{"compound": "interstitial H near the interface of SiO2 on the polar faces of Al0.25Ga0.75N", "system": "3.6 Å into the amorphous SiO2 from interface 2, the N face, (000-1), of Al0.25Ga0.75N against SiO2, bonded to 1 O at charge +1, bonded to 1 Ga at charge -1", "method": "DFT (r2SCAN)", "remark": "one site in one model; includes a wider rearrangement of the stack; the same calculation in HSE06 missed its lab check", "defect transition level (+1/-1) above EV of Al0.25Ga0.75N [eV]": 2.70}
{"compound": "an N vacancy with added O near the interface of Al2O3 on Al0.25Ga0.75N(0001)", "system": "1.5 Å into the Al0.25Ga0.75N from interface 1, the Ga face, (0001), of Al0.25Ga0.75N against Al2O3", "method": "hybrid DFT (HSE06)", "remark": "one site in one model; a metastable level; this method missed its lab check", "defect transition level (0/-1) above EV of Al0.25Ga0.75N [eV]": 3.55}
{"compound": "an N vacancy near the interface of Si3N4 on the polar faces of Al0.25Ga0.75N", "system": "1.4 Å into the Al0.25Ga0.75N from interface 1, the metal face, (0001), of Al0.25Ga0.75N against Si3N4, at a site bonded to 4 Ga", "method": "HISS", "remark": "one site in one model; a metastable level in HSE06; the same calculation in HSE06 missed its lab check", "defect transition level (+3/+2) above EV of Al0.25Ga0.75N [eV]": 1.18, "defect transition level (+2/+1) above EV of Al0.25Ga0.75N [eV]": 0.99}